First-principles data

1. matlockite-type bismuthyl bromide: HSEsol calculated least direct gap 3.39 eV [experimental value: smallest direct gap = 3.0 eV (293 K, optical absorption)]